Computed values

Crystal  Case  Functional  Remark  Harmonic frequency [cm-1]
a-SiO2 with 4.1 surface OH sites per nm²  band of the bend of OH bonded to Si (mixed with the Si-O stretch of OH bonded to Si; motion of the slab's own bonds; the 2nd highest in wavenumber of 3 such; one mode per cell) at the reacting site before the step O-H* + O-Si(nPr)Cl2* → (O)2Si(nPr)Cl* + HCl (earlier: Si(nPr)Cl3 binds at O-H and loses Cl as HCl), cell covering 1.5 square nanometres  rev-vdW-DF2  such values missed their lab check in r2SCAN+rVV10; one small patch, and a learned potential made the glass  954